DFT results

r2SCAN+D3(BJ)-ATM run on Pt3 S8 Sn1 [C2/m, No. 12] finished: volume = 20.2 A^3/atom